r2SCAN+rVV10 predicts that NO on the siloxane-terminated α-quartz SiO₂(0001) surface (coverage 0.70 per nm², intact) has a deformation energy of the surface of 0.00 eV, a deformation energy of the adsorbate of 0.00 eV, an interaction energy of the deformed adsorbate and surface of -0.14 eV, a nonlocal dispersion term of the adsorption energy of -0.08 eV, a zero-point energy change on adsorption of 0.02 eV and a highest harmonic wavenumber of the adsorbate of 1951 cm-1.

HSE06 on r2SCAN+rVV10 geometries predicts that a freestanding (001)-oriented Hf₀.₅Zr₀.₅O₂ thin film 6 cation layers thick, cut from the ferroelectric orthorhombic Pca2_1 phase (polar axis c, Hf and Zr in alternate planes, with 4 H2O taken up on each face and 1 × (H⁺ taken off on the positive face and H⁺ added on the negative face) per 26 Å² cell) (remark: this method missed its lab check; some molecules are loosely bound and turn easily; sensitive to the arrangement of H; the k-mesh can miss a band edge) has an ionisation energy (from the bulk band edge, polarization's positive face) of 7.38 eV and an ionisation energy (from the bulk band edge, polarization's negative face) of 7.43 eV.

HSE06 on r2SCAN geometries gives an In atom (bonded to 6 O; 2.60 Å from the defect) at interstitial H (charge -1; as a hydroxyl; nearest metals Zn at 2.4 Å, In at 2.6 Å, In at 2.6 Å, In at 3.0 Å and In at 3.0 Å) in a-InGaZnO (In:Ga:Zn = 4:2:3) (remark: such values missed their lab check, which had only other elements; a learned potential made the glass; it may ionize in a larger cell; metals trap two of the electrons, and in HSE06 such forms are almost never as stable as charge +1; includes a lasting rearrangement of the glass) a quadrupole coupling C_Q of ¹¹⁵In of 259 MHz.

optB88-vdW//rev-vdW-DF2 predicts that H transfer from adsorbed Mo(N(CH₃)₂)4 to the surface to form Mo(CH₃NCH₂)(N(CH₃)₂)3* + H* on Mo(110) already covered with 24.0 B atoms/nm² (1.75 nm² cell) (remark: the same calculation in rev-vdW-DF2 missed its lab check on clean surfaces' barriers; the search may have missed a lower arrangement of the layer; the clean surface's value is doubtful; the clean surface's cell may differ in width) has an energy of the transition state less that on the clean surface, both relative to the gas of 0.22 eV.

B2GP-PLYP-D3(BJ)//ωB97X-D3(BJ) predicts that the gas-phase dissociative ionization e⁻ + TiCpF3 → TiF3 + Cp⁺ + 2 e⁻ (remark: not checked against measurements) has a thermochemical threshold energy at 0 K of 11.46 eV.

PBEsol + Boltzmann transport with a constant relaxation time predicts that Zr₆PtSb₂ [P-62m] (r2SCAN structure) (remark: the same calculation in r2SCAN missed its lab check on Hall coefficients for a constant mean free path; so anisotropic that a polycrystal's value can lie far from the mean) has an ordinary weak-field Hall coefficient at 295 K (negative if electron-like) (field along a) of -0.376 ×10⁻¹⁰ m³/C, an ordinary weak-field Hall coefficient at 295 K (negative if electron-like) (field along c) of 15.3 ×10⁻¹⁰ m³/C and an ordinary weak-field Hall coefficient at 295 K (negative if electron-like) (averaged over directions) of 4.83 ×10⁻¹⁰ m³/C.

PBE0-D3(BJ)//ωB97X-D3(BJ) gives the gas-phase reaction CH3CH2SH + SiCl(OSiH3)3 → HCl + Si(OSiH3)3(SCH2CH3) (second reactant: a molecular model of a chloride; surface modeled: silica) (remark: not checked against measurements) an activation enthalpy at 298 K (from separated reactants, singlet path) of 88.3 kJ/mol.

RPBE//rev-vdW-DF2 predicts that the reaction 3 IrCl(CO)3(g) + 13/6 Si3H8(g) → Ir3Si5(s) + 3/2 SiCl2(g) + 9 CO(g) + 26/3 H2(g) (remark: this method missed its lab check, putting depositions too far uphill) has an electronic reaction energy of 0.72 eV, a reaction free energy with each gas at 1 bar (200 °C) of -7.90 eV, a reaction free energy with each gas at 1 bar (300 °C) of -9.51 eV and a reaction free energy with each gas at 1 bar (400 °C) of -11.11 eV.